First-principles data

Crystal	Symmetry	System	expt.	Functional	Debye temperature derived from elastic moduli [K]
B1 strontia	-	-	Debye temperature = 438.5 K (rock salt, 296 K, from elastic constants, Hill average of single-crystal elastic constants, ultrasonic pulse)	AM05	433.4
K2PbTa2O7	I4/mmm	-	-	LDA	394.5
BaAgNaSe2	Cmme	-	-	HSE06	183.4
TaTi2Cr4Mo	Pmmm	-	-	PBEsol	344.8
Li3In	I4/mmm	-	-	r2SCAN	280.6
BaAgLiSe2	Cmme	-	-	r2SCAN	209.9
Mo3Pt4Co	Cmm2	-	-	HSE06	356.9
Zn3PbHg2S6	P1	using the Zn3CdHg2S6 cell parameters	-	r2SCAN	162.6